First-principles data

cubic diamond (C), defect pair of Mg at a substitutional site and Sn at a substitutional site, charge +2, spin 1, about C3v symmetry, nucleus: C with 4 C at 1.51 to 1.56 Å, 1.51 Å from the atom with the most spin, mean of 6 alike / r2SCAN on HSE06 geometries (remark: probably depends on the cell's size; in a test radical the isotropic part was over 25% off the all-electron value) / isotropic ¹³C hyperfine coupling a: -3.17 MHz / axial ¹³C hyperfine coupling b (A∥ = a + 2b): 1.15 MHz
3C-SiC [F-43m], Ni on Si's site, 3C polytype, charge 0, spin 1, about Cs symmetry, nucleus: C with 3 Si at 1.86 to 1.89 Å and 1 Ni at 1.95 Å, 1.95 Å from the atom with the most spin / DD-PBE0 on HSE06 geometries / isotropic ¹³C hyperfine coupling a: 17.8 MHz / axial ¹³C hyperfine coupling b (A∥ = a + 2b): 7.80 MHz / net spin on the atom (in its Voronoi cell): 0.169 electrons
α-Al2O3 [R-3c, No. 167], defect pair of C replacing Al and Ga replacing Al, charge +2, spin 1/2, about C1 symmetry, nucleus: C with 3 O at 1.28 to 1.30 Å, part of the defect, 2.87 Å from the atom with the most spin / DD-PBE0 on HSE06 geometries / isotropic ¹³C hyperfine coupling a: -0.08 MHz / axial ¹³C hyperfine coupling b (A∥ = a + 2b): 0.82 MHz / net spin on the atom (in its Voronoi cell): 0.001 electrons